Computed values

Mn2SiSe4 in I-42m; PET-OMat-S (machine-learned potential) (remark: doubtful: it relaxed to a cell whose proportions differ from the given one's by over 8%); formation energy: -0.4 eV/atom